First-principles data

missing As atom near the interface of Al2O3 on In0.5Ga0.5As(001) terminated by cations, 1.9 Å deep in In0.5Ga0.5As from its bottom cation-terminated (001) interface with Al2O3 (interface 2), site with 2 Ga and 2 In nearest neighbors by r²SCAN (remark: one site in one model; one charge is only metastable; includes a wider rearrangement of the stack; the same calculation in HSE06 missed its lab check) => ε(+1/0) − E_VBM, In0.5Ga0.5As 0.54 eV, ε(+1/-1) − E_VBM, In0.5Ga0.5As 0.48 eV, ε(0/-1) − E_VBM, In0.5Ga0.5As 0.43 eV, ε(-1/-2) − E_VBM, In0.5Ga0.5As 1.35 eV